BLYP gives the (100) surface of SrIr2Si2 (I4/mmm) (16.4 Å film) (remark: doubtful: it includes the strain energy of another functional's geometry) a surface energy per unit area of 1.17 J m⁻².